Calculations on the gas-phase dissociative ionization e⁻ + RhMe3 → RhMe2 + CH3⁺ + 2 e⁻ with ωB97M-V//ωB97X-D3(BJ) (remark: not checked against measurements) yield a thermochemical threshold at 0 K of 12.11 eV.